Simulation summary

r²SCAN gives rhombohedral PuLiNS in R3̄m a magnetization of 0.72 T.